First-principles data

We ran HSE06 on Sn2Si (P-3m1) and found that its calculated band gap is 0.00 eV. We ran Stillinger-Weber (force field) on Cd5SeTe4 (R3m) ((0001) plane strained biaxially by -3%) and found that its cell volume per atom is 31.4 Å³/atom. When tungsten monophosphide (P63/mmc) (starting from the NiAs-type structure) is calculated with r2SCAN, the formation energy from the elements is -0.35 eV/atom. We ran PBEsol+D3 on CdIn2SnN4 (I-42m) and found that its formation energy from the elements is -0.13 eV/atom. When FeRh3Al2 (P4/mmm) (uniaxially strained by +1.5% along [100]) is calculated with HSE06, the net spin moment is 0.76 Bohr magnetons per atom. When VTl2F4 (I4/mmm) (+1.6% biaxial strain in the (001) plane) is calculated with HSE06, the calculated band gap is 1.36 eV. When half-Heusler ZrPdSn is calculated with LDA (remark: doubtful: the run may have ended in a false, metastable or unconverged electronic or spin state), the calculated band gap is 0.00 eV. When YNi4Ge (Cmmm) is calculated with r2SCAN, the cell volume per atom is 13.7 Å³/atom. We ran SevenNet-0+D3(BJ) (machine-learned potential) on La2TiInO6 (R-3) and found that its lowest q = 0 optical phonon frequency ν_opt (minus sign if imaginary) is 26.59 cm-1. We ran PBEsol on CdSiF6 (Fm-3m) and found that its compression modulus is 82 GPa. We ran PET-OMAD-S (machine-learned potential) on PtAu4 (I4/m) ((100) plane strained biaxially by +1.5%) and found that its cell volume per atom is 16.6 Å³/atom. We ran r2SCAN+rVV10 on AgIn2AsS2 (I-4m2) and found that its cell volume per atom is 25.5 Å³/atom.